Computed values

Task: estimate the r2SCAN result for ThPd2Si2 (I4/mmm) (biaxial ε∥ = +1.6%, (001) plane).
Answer: density of states within about 0.2 eV of the Fermi level 0.410 states/eV per atom, energy relative to the unstrained cell 4.811 meV/atom and mean in-plane stress, positive in tension 2.710 GPa